## Al2Ga2Bi2O9 (Pbam)
r2SCAN meta-GGA results
C44: 75.0 GPa
C55: 54.8 GPa
C66: 87.1 GPa

## C6H6N4O2 (P-1)
r2SCAN+rVV10 results
C45: 5.9 GPa
C46: 2.2 GPa
C56: 5.3 GPa

## Al3CuLa4O12 (Im-3m)
r2SCAN meta-GGA results
C11: 362 GPa
C12: 127 GPa
C44: 146 GPa

## BiAl2As (I-42d)
r2SCAN+rVV10 results
C11: 91.5 GPa
C12: 44.1 GPa
C13: 45.2 GPa
C33: 90.1 GPa
C44: 45.0 GPa
C66: 43.8 GPa